With SOGGA, we obtain for Co7Ag (#187) a theoretical Eg of 0.00 eV.
Calculations on Nb8Au (#139) (+1% biaxial strain in the (001) plane) with r2SCAN yield a theoretical Eg of 0.00 eV.
Calculations on Cs2Rb2HgSb2 (#166) (-2% biaxial strain in the (0001) plane) with TASK yield a theoretical Eg of 2.49 eV.
With r²SCAN+D3(BJ), we obtain for C2N2O6S2 (#15) (at 3 GPa) a CBM effective mass of 3.06 m_e.
Calculations on Ru3Ir2Si5 (C2/m) with MS0 (remark: doubtful: it includes the strain energy of another functional's geometry) yield a formation enthalpy of -0.44 eV/atom.
Calculations on Co5CuTi6 (Cmmm) (+2% biaxial strain in the (100) plane) with r2SCAN (remark: doubtful) yield a volume of 13.9 Å³/atom.
With GFN1-xTB (tight binding), we obtain for Ga4P3Bi (#121) a G_Hill of 28.19 GPa, an isotropic Young's modulus in the Voigt–Reuss–Hill (VRH) scheme of 72.63 GPa, an elastic stiffness constant C11 of 84.05 GPa, an elastic stiffness constant C12 of 44.11 GPa, an elastic stiffness constant C13 of 43.35 GPa and an elastic stiffness constant C33 of 84.54 GPa.
With r²SCAN+D3(BJ), we obtain for NbTiMoS6 (#156) (-1% biaxial strain in the (0001) plane) (remark: doubtful: the average over energy may be far from the value at the Fermi level itself, and can even change the other way) an electronic density of states near the Fermi level (within about 0.2 eV) of 0.410 states/eV per atom.